RPBE gives Cu occupying Al sites at the coincidence-lattice interface of NiAl(110) against Ta-terminated TaN(0001) (WC structure) (area per solute 1.51 nm², supercell with 13:20 surface cells, rotation angle 16.1°, in-plane strains in TaN of 1.5% and -0.6%) (remark: not checked against measurements; an idealized interface, with no sites tried inside the TaN) an E_seg,min (from a substitutional site in bulk NiAl, negative if bound) of -0.47 eV.

r2SCAN on r2SCAN+rVV10 geometries predicts that an O atom (bonded to H and C, and to Zr of the surface; donating an H bond to O) of intact adsorbed BuOH on ZrO₂(1̄11) (monoclinic, hydroxylated, bridging OH at 4.5 nm⁻²) (0.75 nm⁻² coverage) (remark: a bond of the surface opens) has a ground-state QTAIM charge of O of -1.27 e, a final-state partial charge on O from Bader analysis, including the charge of the core hole of -0.76 e and an increase in the adsorbate's Bader electron population with the core hole (an overestimate of the charge transfer) of 0.22.

HSE06 ΔSCF on r2SCAN geometries gives a Zn atom (neighbours O at 1.94, 1.99, 2.02 and 2.08 Å; nearest metal Ga at 3.08 Å; 3.8 Å from the defect) at an O vacancy (charge +2; the missing O was bonded to 1 In, 2 Ga and 1 Zn; nearest metals In at 2.0 Å, Ga at 2.0 Å, Zn at 2.2 Å, Ga at 2.4 Å and Ga at 3.4 Å) in amorphous mixed oxide of indium, gallium and zinc in the atomic proportions 2:3:1 (remark: not checked against measurements; a learned potential made the glass; includes a lasting rearrangement of the glass; without the cell's charged background, about 0.2 eV higher per unit of positive charge) a ΔEB(Zn 2p) with respect to the pristine-film Zn average of 0.15 eV.

RPBE gives a single S adatom on Zr(0001) (remark: not checked against measurements; the program warned about an electronic state; the slab's magnetism may be an artefact) an energy change on adsorbing an isolated atom on the surface (negative if bound) of -6.276 eV.

HSE06 gives B on Ga's site next to Li on Ga's site in wurtzite GaN (P63mc) (net spin 1 μB at charge +1 and 0 μB at charge 0, in a metastable form at charge 0) (remark: the same atoms are lower as another defect; such energies were too low in their lab check) an Eem for electron capture at q = +1 (vertical, if radiative) of 0.57 eV, a vertical absorption energy for exciting an electron from the defect at charge 0 to the conduction band of 2.91 eV, a classical (Franck-Condon) emission energy for radiative hole capture at charge 0 of 0.30 eV and a Franck-Condon photoionization energy for hole release from charge +1 of 2.65 eV.

LAK on r2SCAN geometries gives BAs (F-43m) with Ge on 6.25% of the As sites (2.3×10²¹ cm⁻³) (periodic array of neutral dopants, at the undoped r2SCAN lattice, no spin-orbit coupling) (remark: not checked against measurements) a change in VBM energy due to doping, with the host atom cores as reference of 0.248 eV, a Bloch character retained by the valence band edge of 96 %, a Ge-projected weight of the valence-band edge of 6.7 %, a doping-induced conduction band edge shift (aligned at the host cores) of 0.150 eV, an unfolded spectral weight of the conduction band minimum of 99 % and a fraction of the conduction band edge state on germanium of 2.5 %.

r²SCAN predicts that an H atom (of a hydroxyl; nearest O at 0.998 and 1.78 Å; its O has Ga at 1.88 Å (which has 4 O), Ga at 1.89 Å (4 O)) at an O vacancy holding two H (charge +2; as one H on metal and a hydroxyl; the missing O was bonded to 2 Ga and 2 Zn; nearest metals Ga at 1.9 Å, Zn at 1.9 Å, Ga at 2.4 Å, Zn at 2.5 Å and Zn at 3.3 Å) in a-GaZnO (Ga:Zn = 2:1) (remark: such values missed their lab check, which had only other elements; a learned potential made the glass) has a NQCC C_Q for ²H of 0.200 MHz and a quadrupolar asymmetry of 0.10.

RPBE ΔSCF on r2SCAN+rVV10 geometries gives an O atom (bonded to H and C, and to Ir of the surface; donating an H bond to O) of intact adsorbed tBuOH on Ir(111) surface with a 1/4 ML (2×2) oxygen overlayer in fcc hollow sites (0.98 nm⁻² coverage) (remark: not checked against measurements) a core-level O 1s binding-energy shift (relative to O bonded to H and C in gaseous tBuOH, after adding the adsorbate-free surface's work function) of -0.44 eV.

rev-vdW-DF2 gives the reaction CN* → C* + N* on Al/Cu-terminated θ-CuAl2(101) (remark: the saddle has no imaginary mode on a rigid slab; the surface itself rearranges) a dTS(C-N), breaking bond of 2.17 Å, a net adsorbate charge at the transition state from Bader analysis of -3.91 e and a ZPE(TS) − ZPE(reactant state) of -0.07 eV.

HSE06 predicts that the (Ge_Al + Hf_Al) complex in 2H-aluminum nitride (lowest formation energy configuration for each q) (remark: not checked against measurements) has an ε(-1/-2) − E_VBM at ΔV/V = -1.5% (hydrostatic) of 5.375 eV, an ε(-1/-2) − E_VBM at ΔV/V = +1.5% (hydrostatic) of 5.289 eV, a (-1/-2) charge transition level above the VBM at -2% biaxial strain in the (001) plane of 5.542 eV, a (-1/-2) charge transition level above the VBM at +2% biaxial strain in the (001) plane of 5.076 eV, a (-1/-2) charge transition level above the VBM at -1% strain under uniaxial stress along [100], most favorable defect orientation of 5.367 eV and a (-1/-2) charge transition level above the VBM at +1% strain under uniaxial stress along [100], most favorable defect orientation of 5.278 eV.

PBEsol (partly with r2SCAN force constants) + T-matrix and Boltzmann transport predicts that Ir_In in indium gallium zinc oxide (R3m) (direction-averaged, ordered cell, neutral charge state, n_def = 1×10^20 cm^-3) (remark: the same calculation in r2SCAN missed its lab check; the real, disordered material conducts heat much less well) has a phonon thermal conductivity at 200 K of 36.3 W/(m K), a phonon thermal conductivity at 400 K of 15.2 W/(m K) and a phonon thermal conductivity at 600 K of 9.69 W/(m K).

harmonic transition-state theory on optB88-vdW//rev-vdW-DF2 gives the reaction CH3CH(CH3)NCHCH3* → CH3CH(CH3)NCCH3* + H* on Al/Cu-terminated η2-CuAl(001) (axes b < c < a) (remark: the same calculation in rev-vdW-DF2 missed its lab check on barriers) a log10 of the forward rate constant in s⁻¹ at 200 °C of 10.0, a log10 of the forward rate constant in s⁻¹ at 300 °C of 10.6, a log10 of the forward rate constant in s⁻¹ at 400 °C of 11.0, a log10 of the reverse rate coefficient in s⁻¹ per surface site at 300 °C, for unit coverages of the reacting species of 9.2 and a log10 of the fraction of gas-phase collisions with the surface that lead to reaction at 300 °C of 0.0.

r2SCAN-D4/SMD//B3LYP-D4 predicts that the aq. reaction producing H₂O + AlCl₂(OAsH₂)(H₂O) from H₂O₂ + AlCl₂(AsH₂)(H₂O) (un-ionized molecules at 1 M in pure water, without explicit solvation) (remark: checked against only a few measurements) has a reaction free energy at 25 °C of -384.5 kJ mol⁻¹.

r2SCAN + one-dimensional multiphonon theory with HSE06 coupling gives N on O's site next to a vacancy of O in monoclinic HfO2 (P21/c) (on the O site with 4 Hf neighbours at a mean 2.20 Å and the O site with 3 Hf neighbours at a mean 2.08 Å, net spin 1 μB at charge +2 and 0 μB at charge +1, in a metastable form at charge +2) (remark: one charge is never the lowest (negative U); the host also self-traps holes; from an extrapolated curve; such values missed their lab check badly, and real capture can be far faster) a σp (direct multiphonon, 300 K, q = +1) of 1.6e-20 cm².

r2SCAN on HSE06 geometries predicts that the (P_Si + S_O) complex in alpha-quartz silica (P3₂21) (charge 0, spin 1/2, about C1 symmetry, nucleus: O with 2 Si at 1.61 Å, 4.81 Å from the atom with the most spin) (remark: this charge is never the stable one) has an eQV_zz/h at the ¹⁷O nucleus of -5.41 MHz and a N↑ − N↓ in the atom's Voronoi cell of 0.017 electrons.

r²SCAN predicts that an In atom (bonded to 6 O; 2.67 Å from the defect) at interstitial H (charge +1; as a hydroxyl; nearest metals Zn at 2.4 Å, Ga at 2.4 Å, In at 2.4 Å, Zn at 2.6 Å and In at 2.7 Å) in amorphous mixed oxide of indium, gallium and zinc in the atomic proportions 2:1:3 (remark: not checked against measurements; a learned potential made the glass; includes a lasting rearrangement of the glass; without the cell's charged background, about 0.2 eV higher per unit of positive charge; with the core hole its sign may differ) has an initial-state In 1s binding energy relative to the average for indium in the defect-free film of -0.06 eV and a ΔEB(In 1s, initial state) with respect to the same site in the defect-free cell of -0.26 eV.